Calculated properties

Q: What does r²SCAN+rVV10 give for V2CAs2 [R-3m, No. 166]?
A: The density of states within about 0.2 eV of the Fermi level is 0.645 states/eV per atom.

Q: What does LDA give for a (100)-oriented film of SrIn2Bi (about 10 Å thick (on the ordered crystal's own axes), with Tl for the outermost In) (remark: doubtful)?
A: The density of states within about 0.2 eV of the Fermi level is 0.402 states/eV per atom.

Q: What does PBEsol give for a (10-10)-oriented film of YZn2Ga (about 7 Å thick (on the ordered crystal's own axes)) (remark: doubtful)?
A: The density of states within about 0.2 eV of the Fermi level is 0.500 states/eV per atom.

Task: estimate the HSE06 result for the (001) surface of Nb2VC2 [C2/m] (11.0 Å film).
Answer: density of states within about 0.2 eV of the Fermi level 0.425 states/eV per atom

Q: What does HSE06 give for YbNi4As2 (001) [P42/mnm, No. 136] (7.4 Å film)?
A: The density of states within about 0.2 eV of the Fermi level is 0.542 states/eV per atom.

Task: estimate the HSE06 result for the (101) surface of Zr4CoGa [P4/mcc] (6.2 Å film).
Answer: density of states within about 0.2 eV of the Fermi level 0.753 states/eV per atom

Task: estimate the PBEsol result for CoSn4 (101) [P4/nbm, No. 125] (8.3 Å film).
Answer: density of states within about 0.2 eV of the Fermi level 0.640 states/eV per atom

Task: estimate the MS-B86bl result for UWC2 (100) [Pnma, No. 62] (11.2 Å film).
Answer: density of states within about 0.2 eV of the Fermi level 1.161 states/eV per atom